Calculated properties

Task: estimate the PBEsol ΔSCF on r²SCAN+rVV10 geometries result for a W atom (in F4W; bonded to 4 F, and to W of the surface) of the adsorbed product of the step WF5* → WF4* + F* (earlier: WF6 dissociates at its bond to F) on clean W(110) (surface coverage 0.88 nm⁻²) (remark: its lab check passed, but had no case like this; the product may have lower forms; less sure for a transition metal in a compound).
Answer: binding energy of the W 4f7/2 photoemission line (zero at the Fermi level, calibrated using one measured line) 32.80 eV and ΔBE(W 4f7/2) vs. the substrate peak 1.41 eV